Simulation summary

formula	system	theory	length of the new Si-F bond in the product (shorter of two) [Å]	length of the new Si-F bond in the product (longer of two) [Å]
Si(111) with a full layer of H, one on each top Si atom	etch step (*Si)3SiH + F2(g) → (*Si)2SiHF + *SiF (F2 breaking the Si-Si back bond), 1.15 nm² slab cell	r2SCAN+rVV10	1.62	1.65